Calculated properties

We ran PBEsol (partly with r2SCAN force constants) + T-matrix and Boltzmann transport on Sr_C in zinc blende SiC (charge +4, no free-carrier scattering) (remark: the same calculation in r2SCAN missed its lab check on dopants that give free carriers; the defect's scattering is probably a little low; from a small supercell, whose images affect the defect strongly; rough, as an atom is too loosely held to be harmonic) and found that its lattice thermal conductivity at 300 K (1e17 defects/cm³) is 481 W/(m K), its lattice thermal conductivity at 300 K (1e18 defects/cm³) is 467 W/(m K), its lattice thermal conductivity at 300 K (1e19 defects/cm³) is 374 W/(m K) and its lattice thermal conductivity at 300 K (1e20 defects/cm³) is 161 W/(m K).